Calculations on tetragonal ordered CdTe0.5Se0.25S0.25 in I-42m, no. 121 with r²SCAN+rVV10 yield a phonon free energy F_ph(50 K) of 21 meV per atom, a phonon free energy F_ph(100 K) of 13 meV per atom, a phonon free energy F_ph(200 K) of -15 meV per atom, a phonon free energy F_ph(298 K) of -55 meV per atom, a phonon free energy F_ph(600 K) of -222 meV per atom and a phonon free energy F_ph(1000 K) of -504 meV per atom. Calculations on monoclinic TlFeSe2 in C2/m, no. 12 with r²SCAN+rVV10 yield a phonon free energy F_ph(50 K) of 21 meV per atom, a phonon free energy F_ph(100 K) of 12 meV per atom, a phonon free energy F_ph(200 K) of -19 meV per atom, a phonon free energy F_ph(298 K) of -61 meV per atom, a phonon free energy F_ph(600 K) of -235 meV per atom and a phonon free energy F_ph(1000 K) of -525 meV per atom. Calculations on Ca2NbN3 in Cmc21 with DFT-r2SCAN yield a phonon free energy F_ph(50 K) of 67 meV per atom, a phonon free energy F_ph(100 K) of 65 meV per atom, a phonon free energy F_ph(200 K) of 57 meV per atom, a phonon free energy F_ph(298 K) of 41 meV per atom, a phonon free energy F_ph(600 K) of -44 meV per atom and a phonon free energy F_ph(1000 K) of -211 meV per atom. Calculations on triclinic MgGa2Te2Se2 in P1, no. 1 with r²SCAN+rVV10 yield a phonon free energy F_ph(50 K) of 27 meV per atom, a phonon free energy F_ph(100 K) of 22 meV per atom, a phonon free energy F_ph(200 K) of -1 meV per atom, a phonon free energy F_ph(298 K) of -35 meV per atom, a phonon free energy F_ph(600 K) of -182 meV per atom and a phonon free energy F_ph(1000 K) of -437 meV per atom. With DFT-r2SCAN, we obtain for orthorhombic MnInCrSe3 in Cmcm, no. 63 a phonon free energy F_ph(50 K) of 24 meV per atom, a phonon free energy F_ph(100 K) of 17 meV per atom, a phonon free energy F_ph(200 K) of -8 meV per atom, a phonon free energy F_ph(298 K) of -45 meV per atom, a phonon free energy F_ph(600 K) of -202 meV per atom and a phonon free energy F_ph(1000 K) of -469 meV per atom. With DFT-r2SCAN, we obtain for FeN2 in Pnnm a phonon free energy F_ph(50 K) of 93 meV per atom, a phonon free energy F_ph(100 K) of 93 meV per atom, a phonon free energy F_ph(200 K) of 89 meV per atom, a phonon free energy F_ph(298 K) of 80 meV per atom, a phonon free energy F_ph(600 K) of 20 meV per atom and a phonon free energy F_ph(1000 K) of -111 meV per atom. With DFT-r2SCAN, we obtain for huntite-type thulium aluminum borate a phonon free energy F_ph(50 K) of 109 meV per atom, a phonon free energy F_ph(100 K) of 108 meV per atom, a phonon free energy F_ph(200 K) of 104 meV per atom, a phonon free energy F_ph(298 K) of 94 meV per atom, a phonon free energy F_ph(600 K) of 37 meV per atom and a phonon free energy F_ph(1000 K) of -88 meV per atom. With r²SCAN+rVV10, we obtain for Al2Se3 in Cc a phonon free energy F_ph(50 K) of 39 meV per atom, a phonon free energy F_ph(100 K) of 35 meV per atom, a phonon free energy F_ph(200 K) of 18 meV per atom, a phonon free energy F_ph(298 K) of -10 meV per atom, a phonon free energy F_ph(600 K) of -135 meV per atom and a phonon free energy F_ph(1000 K) of -360 meV per atom. Calculations on alpha-uranyl hydroxide with r²SCAN+rVV10 yield a phonon free energy F_ph(50 K) of 136 meV per atom, a phonon free energy F_ph(100 K) of 135 meV per atom, a phonon free energy F_ph(200 K) of 127 meV per atom, a phonon free energy F_ph(298 K) of 112 meV per atom, a phonon free energy F_ph(600 K) of 39 meV per atom and a phonon free energy F_ph(1000 K) of -105 meV per atom. With DFT-r2SCAN, we obtain for orthorhombic FePd5 in Cmmm, no. 65 a phonon free energy F_ph(50 K) of 27 meV per atom, a phonon free energy F_ph(100 K) of 23 meV per atom, a phonon free energy F_ph(200 K) of 3 meV per atom, a phonon free energy F_ph(298 K) of -29 meV per atom, a phonon free energy F_ph(600 K) of -169 meV per atom and a phonon free energy F_ph(1000 K) of -415 meV per atom. Calculations on rhombohedral Cs2Ti(IO3)6 in R-3, no. 148 with DFT-r2SCAN yield a phonon free energy F_ph(50 K) of 59 meV per atom, a phonon free energy F_ph(100 K) of 56 meV per atom, a phonon free energy F_ph(200 K) of 41 meV per atom, a phonon free energy F_ph(298 K) of 18 meV per atom, a phonon free energy F_ph(600 K) of -90 meV per atom and a phonon free energy F_ph(1000 K) of -289 meV per atom. With DFT-r2SCAN, we obtain for zinc-blende aluminum arsenide a phonon free energy F_ph(50 K) of 44 meV per atom, a phonon free energy F_ph(100 K) of 42 meV per atom, a phonon free energy F_ph(200 K) of 28 meV per atom, a phonon free energy F_ph(298 K) of 5 meV per atom, a phonon free energy F_ph(600 K) of -106 meV per atom and a phonon free energy F_ph(1000 K) of -311 meV per atom.